DFT results

Compound; Symmetry; System; Functional; Result; expt.
CsLaTe2; No. 12; -; r2SCAN+rVV10; "mean surface energy of the equilibrium shape 0.34 J/m²; share of the equilibrium shape on its main form of face 45 %; flatness of the equilibrium shape 1.15; elongation of the equilibrium shape 1.17; sphericity of the equilibrium shape 0.83; formation energy of a 5 nm particle -1.591 eV per atom"; -
Ba2Sb; I4/mmm; -; r2SCAN+rVV10; "mean surface energy of the equilibrium shape 0.48 J/m²; share of the equilibrium shape on its main form of face 33 %; flatness of the equilibrium shape 1; elongation of the equilibrium shape 1.05; sphericity of the equilibrium shape 0.91; formation energy of a 5 nm particle -0.932 eV per atom"; -
Al9O; No. 156; -; r2SCAN+rVV10; "mean surface energy of the equilibrium shape 0.69 J/m²; share of the equilibrium shape on its main form of face 57 %; flatness of the equilibrium shape 2.78; elongation of the equilibrium shape 1; sphericity of the equilibrium shape 0.74; formation energy of a 5 nm particle -0.352 eV per atom"; -
IrPSe; No. 198; -; r2SCAN+rVV10; "mean surface energy of the equilibrium shape 1.91 J/m²; share of the equilibrium shape on its main form of face 49 %; flatness of the equilibrium shape 1; elongation of the equilibrium shape 1; formation energy of a 5 nm particle -0.495 eV per atom"; -
Ta6W5Sn2; No. 123; -; r²SCAN; "mean surface energy of the equilibrium shape 1.64 J/m²; share of the equilibrium shape on its main form of face 55 %; flatness of the equilibrium shape 2.63; elongation of the equilibrium shape 1; sphericity of the equilibrium shape 0.78; formation energy of a 5 nm particle 0.231 eV per atom"; -
MgIn9; No. 123; -; r2SCAN+rVV10; "mean surface energy of the equilibrium shape 0.53 J/m²; flatness of the equilibrium shape 1.21; elongation of the equilibrium shape 1; formation energy of a 5 nm particle 0.082 eV per atom"; -
NaZr2TaN4; No. 166; -; r²SCAN; "mean surface energy of the equilibrium shape 1.15 J/m²; share of the equilibrium shape on its main form of face 78 %; flatness of the equilibrium shape 1.35; elongation of the equilibrium shape 1; sphericity of the equilibrium shape 0.83; formation energy of a 5 nm particle -1.316 eV per atom"; -
Ta12C11Sb; No. 164; -; r²SCAN; "mean surface energy of the equilibrium shape 0.88 J/m²; share of the equilibrium shape on its main form of face 77 %; flatness of the equilibrium shape 6.18; elongation of the equilibrium shape 1; sphericity of the equilibrium shape 0.54; formation energy of a 5 nm particle -0.488 eV per atom"; -
KY2PaO6; No. 164; -; r2SCAN+rVV10; "mean surface energy of the equilibrium shape 0.82 J/m²; share of the equilibrium shape on its main form of face 73 %; flatness of the equilibrium shape 1.16; elongation of the equilibrium shape 1; sphericity of the equilibrium shape 0.85; formation energy of a 5 nm particle -3.499 eV per atom"; -
NaTa11B4Bi2; No. 47; -; r²SCAN; "mean surface energy of the equilibrium shape 0.72 J/m²; share of the equilibrium shape on its main form of face 76 %; flatness of the equilibrium shape 5.77; elongation of the equilibrium shape 1.09; sphericity of the equilibrium shape 0.56; formation energy of a 5 nm particle -0.230 eV per atom"; -
Sc3B2CHF; P3m1; -; r²SCAN; "mean surface energy of the equilibrium shape 0.41 J/m²; share of the equilibrium shape on its main form of face 80 %; flatness of the equilibrium shape 8.48; elongation of the equilibrium shape 1; sphericity of the equilibrium shape 0.46"; -
NdTeF; No. 129; face: (0 0 1); r2SCAN+rVV10; "mean surface energy of the equilibrium shape 0.58 J/m²; share of the equilibrium shape on its main form of face 41 %; flatness of the equilibrium shape 1.88; elongation of the equilibrium shape 1; sphericity of the equilibrium shape 0.84; formation energy of a 5 nm particle -2.825 eV per atom"; -
molybdic anhydride (MoO3); No. 198; -; r²SCAN; "mean surface energy of the equilibrium shape 0.14 J/m²; share of the equilibrium shape on its main form of face 87 %; flatness of the equilibrium shape 1; elongation of the equilibrium shape 1; formation energy of a 5 nm particle -1.984 eV per atom"; -
Ba2ThPd3; No. 71; -; r²SCAN; "mean surface energy of the equilibrium shape 0.44 J/m²; share of the equilibrium shape on its main form of face 50 %; flatness of the equilibrium shape 2.28; elongation of the equilibrium shape 1.05; sphericity of the equilibrium shape 0.81; formation energy of a 5 nm particle -0.509 eV per atom"; -
lead metatantalate (PbTa2O6); No. 162; -; r²SCAN; "mean surface energy of the equilibrium shape 0.53 J/m²; share of the equilibrium shape on its main form of face 38 %; flatness of the equilibrium shape 2.55; elongation of the equilibrium shape 1; sphericity of the equilibrium shape 0.82; formation energy of a 5 nm particle -2.666 eV per atom"; -
calcium difluoride (CaF2); No. 189; -; r2SCAN+rVV10; "mean surface energy of the equilibrium shape 0.90 J/m²; share of the equilibrium shape on its main form of face 38 %; flatness of the equilibrium shape 1; elongation of the equilibrium shape 1.06; sphericity of the equilibrium shape 0.95; formation energy of a 5 nm particle -4.172 eV per atom"; CaF2 (fluorite, Fm-3m): surface energy 0.45 J/m² (controlled cleavage)
K2Mg5B4N8; C2/c; -; r²SCAN; "mean surface energy of the equilibrium shape 0.47 J/m²; share of the equilibrium shape on its main form of face 56 %; flatness of the equilibrium shape 2.91"; -
Sr8Ni11Rh; No. 164; -; r2SCAN+rVV10; "mean surface energy of the equilibrium shape 0.78 J/m²; share of the equilibrium shape on its main form of face 46 %; flatness of the equilibrium shape 2.23; elongation of the equilibrium shape 1; sphericity of the equilibrium shape 0.84; formation energy of a 5 nm particle 0.131 eV per atom"; -
BYF (BaY2F8); No. 12; -; r²SCAN; "mean surface energy of the equilibrium shape 0.63 J/m²; share of the equilibrium shape on its main form of face 27 %; flatness of the equilibrium shape 1.07; elongation of the equilibrium shape 1.03; sphericity of the equilibrium shape 0.91; formation energy of a 5 nm particle -4.360 eV per atom"; -
KSc3Hf2N6; No. 164; face: (0 1 4); r²SCAN; "mean surface energy of the equilibrium shape 1.13 J/m²; share of the equilibrium shape on its main form of face 69 %; flatness of the equilibrium shape 1.7; elongation of the equilibrium shape 1; sphericity of the equilibrium shape 0.81; formation energy of a 5 nm particle -1.764 eV per atom"; -
K2Ba2Te3; No. 199; -; r2SCAN+rVV10; "mean surface energy of the equilibrium shape 0.48 J/m²; flatness of the equilibrium shape 1; elongation of the equilibrium shape 1; sphericity of the equilibrium shape 0.98; formation energy of a 5 nm particle -1.542 eV per atom"; -
Hf11N12; No. 166; -; r2SCAN+rVV10; "mean surface energy of the equilibrium shape 0.92 J/m²; share of the equilibrium shape on its main form of face 71 %; flatness of the equilibrium shape 4.65; elongation of the equilibrium shape 1; sphericity of the equilibrium shape 0.62; formation energy of a 5 nm particle -1.800 eV per atom"; -
Hf2CuSi2PSe; No. 129; -; r2SCAN+rVV10; "mean surface energy of the equilibrium shape 0.73 J/m²; share of the equilibrium shape on its main form of face 72 %; flatness of the equilibrium shape 5.45; elongation of the equilibrium shape 1; sphericity of the equilibrium shape 0.61; formation energy of a 5 nm particle -0.759 eV per atom"; -
Sr3BiAs3; No. 198; -; r2SCAN+rVV10; "mean surface energy of the equilibrium shape 0.74 J/m²; flatness of the equilibrium shape 1; elongation of the equilibrium shape 1; sphericity of the equilibrium shape 0.95; formation energy of a 5 nm particle -0.932 eV per atom"; -
TaV4W17SnAs; No. 107; -; r²SCAN; "mean surface energy of the equilibrium shape 0.81 J/m²; share of the equilibrium shape on its main form of face 82 %; flatness of the equilibrium shape 8.67; elongation of the equilibrium shape 1; sphericity of the equilibrium shape 0.47"; -
ε-titanium(II) oxide; -; -; PBEsol; "mean surface energy of the equilibrium shape 1.80 J/m²; share of the equilibrium shape on its main form of face 56 %; flatness of the equilibrium shape 1.12; elongation of the equilibrium shape 1; sphericity of the equilibrium shape 0.93; formation energy of a 5 nm particle -2.562 eV per atom"; -
Cs2Ba4Ag20Au3; No. 160; -; r2SCAN+rVV10; "mean surface energy of the equilibrium shape 0.28 J/m²; share of the equilibrium shape on its main form of face 74 %; flatness of the equilibrium shape 5.11; elongation of the equilibrium shape 1; sphericity of the equilibrium shape 0.60; formation energy of a 5 nm particle -0.054 eV per atom"; -
NaSr2YRu4Si4; P4/mmm; -; r²SCAN; "mean surface energy of the equilibrium shape 0.63 J/m²; share of the equilibrium shape on its main form of face 70 %; flatness of the equilibrium shape 4.7; elongation of the equilibrium shape 1; sphericity of the equilibrium shape 0.64; formation energy of a 5 nm particle -0.571 eV per atom"; -
V14N15; P-6m2; -; PBEsol; "mean surface energy of the equilibrium shape 2.03 J/m²; share of the equilibrium shape on its main form of face 57 %; flatness of the equilibrium shape 2.39; elongation of the equilibrium shape 1; sphericity of the equilibrium shape 0.76; formation energy of a 5 nm particle -1.112 eV per atom"; -
CsNd12Co12Si12; Cmmm; -; r2SCAN+rVV10; "mean surface energy of the equilibrium shape 0.44 J/m²; share of the equilibrium shape on its main form of face 79 %; flatness of the equilibrium shape 6.92; elongation of the equilibrium shape 1.03; sphericity of the equilibrium shape 0.53; formation energy of a 5 nm particle -0.463 eV per atom"; -
VBO4; No. 82; -; r²SCAN; "mean surface energy of the equilibrium shape 0.30 J/m²; share of the equilibrium shape on its main form of face 54 %; flatness of the equilibrium shape 1; elongation of the equilibrium shape 1.24; sphericity of the equilibrium shape 0.89; formation energy of a 5 nm particle -2.454 eV per atom"; -
Mo3SbSe5; Cm; -; r2SCAN+rVV10; "mean surface energy of the equilibrium shape 0.61 J/m²; share of the equilibrium shape on its main form of face 61 %; flatness of the equilibrium shape 3.38; elongation of the equilibrium shape 1.02; sphericity of the equilibrium shape 0.72; formation energy of a 5 nm particle -0.423 eV per atom"; -